r2SCAN+D3(BJ)-ATM run on ruthenium aluminum phosphide Ru6Al5P [#71], neutral Ru vacancy (next to 7 Al, 1 P and 6 Ru), 24-atom supercell, referenced to the pure elements finished: E_form = 1.91 eV
optB88-vdW run on gallium aluminum nitride Ga2Al3N5 [#160], neutral N vacancy (site 3 of 5), 40-atom supercell, referenced to the pure elements (remark: doubtful: it includes the strain energy of another functional's geometry) finished: E_form = 3.83 eV
HSE06 run on intermetallic Ta5Mo3 [#123], neutral Mo vacancy (site 1 of 2), Mo-rich limit, 32-atom supercell (remark: doubtful: it includes the strain energy of another functional's geometry) finished: E_form = 3.07 eV
PET-OMAD-S (machine-learned potential) run on intermetallic Ti4TaRu3Al2 [#99], neutral Ti vacancy (site 4 of 4), 40-atom supercell, referenced to the pure elements finished: E_form = 1.38 eV
r2SCAN run on LaYAl2 [Fm-3m], neutral B interstitial, 32-atom cell, from the pure elements finished: E_form = 0.86 eV
LDA run on Cd3Mg2S3Te2 [#8], neutral S vacancy (site 1 of 3), 30-atom supercell, referenced to the pure elements (remark: doubtful: it includes the strain energy of another functional's geometry) finished: E_form = 4.52 eV
HSE06 run on Ca2AgIn8 [P4/mmm], neutral In vacancy (site 2 of 3), 33-atom cell, from the pure elements (remark: doubtful: it includes the strain energy of another functional's geometry) finished: E_form = 0.88 eV
r2SCAN run on intermetallic Mg4Ag3 [#148], neutral Mg vacancy (next to 7 Ag and 7 Mg), Ag-rich limit, 28-atom supercell (remark: doubtful) finished: E_form = 0.00 eV